Simulation summary

KCrP2O5S2 (C2) by r2SCAN meta-GGA → site moments (Cr) 2.45 μB
Cs4 Cu6 S5 (#157) by r2SCAN meta-GGA → r2SCAN gap without the coupling 2.03 eV
Ba1 Ce1 F8 Na2 (#119) by r2SCAN meta-GGA → distance to the next conduction band 0.00 eV, hole mass 5.9 m_e, hole density of states mass 8.4 m_e, effective density of valence states at 300 K 6.1e+20 per cm³, distance to the next valence band 0.02 eV
O11 Pb1 Ta2 V2 (#166) by r2SCAN meta-GGA → field gradient Vzz (V) -0.093 ×10²¹ V/m², field gradient's asymmetry (V) 0.00, quadrupole coupling size (V) 0.117 MHz, highest NQR line (V) 0.025 MHz
Ba2 Cr1 O6 Pd1 (#164) by r2SCAN shifted to the HSE06 gap → refractive index at 589 nm (across c) 2.16, refractive index at 589 nm (along c) 2.58
C9H13NO4 (#9) by r2SCAN+rVV10 → mean Bader charge (C) 0.32 e, mean Bader charge (H) 0.25 e, mean Bader charge (O) -1.26 e, mean Bader charge (N) -1.17 e
S2 Se3 Te1 Y6 (#12) by r2SCAN meta-GGA → nearest neighbours (Y–S) 2.74 Å, nearest neighbours (Y–Se) 2.79 Å, nearest neighbours (Y–Te) 3.00 Å
NiAgAl2 (P4/mmm) by r2SCAN meta-GGA → colour CIELAB (L*) 78, colour CIELAB (a*) 1, colour CIELAB (b*) -4, colour CIELAB (C*) 4
H6 Ni2 Pa1 (#191) by r2SCAN meta-GGA → volume 7.5 Å³/atom
C10H18O4S2 (#14) by r2SCAN+rVV10 → hole mass (at 3° from c) 2.8 m_e, hole mass (along b) 13 m_e, hole mass (at 3° from the normal to the bc plane) 28 m_e
Mg1 Pt8 Rh2 (#12) by r2SCAN meta-GGA → resistivity times mean free path along worst axis 12.3 ×10⁻¹⁶ Ω m², spin polarisation of current 1 %
Cs1 Gd1 S2 (#166) by r2SCAN+rVV10 → gap slope with pressure -43.5 meV/GPa, calculated gap slope with log volume 2.00 eV, calculated least direct gap slope with log volume 1.71 eV, log moment slope with log volume 0.01, hydrostatic bulk modulus 46.0 GPa
Y2MgRh4P3 (P-4m2) by r2SCAN meta-GGA → colour CIELAB (L*) 73, colour CIELAB (a*) -2, colour CIELAB (b*) 1, colour CIELAB (C*) 2
Al1 Bi3 O6 (#36) by r2SCAN meta-GGA → mean electron effective mass 0.81 m_e
Cu3 Ge4 La2 Mn1 (#115) by r2SCAN meta-GGA → electrons per atom (filled shells, La 5d) 2.2, band centre from the Fermi level (filled shells, La 5d) -2.76 eV, electrons per atom (filled shells, La 4f) 0.2, band centre from the Fermi level (filled shells, La 4f) -1.85 eV, electrons per atom (filled shells, Mn 3d) 5.5, band centre from the Fermi level (filled shells, Mn 3d) -3.25 eV
Co2 Hf1 Zn1 (#123) by r2SCAN meta-GGA → formation energy -0.17 eV/atom